Computed values

| Compound | Symmetry | Theory | Formation energy per atom [eV/atom] |
|---|---|---|---|
| MgAg₂Sn | Fm3̄m | DFT-PBE | -0.09 |